Calculated properties

[derived from harmonic phonons (r²SCAN+U, with PBEsol+U's Born charges)] Li3CoF5 (space group P21): CV/V (r2SCAN+U, harmonic, T = 298 K) = 3.70 MJ/(m³·K)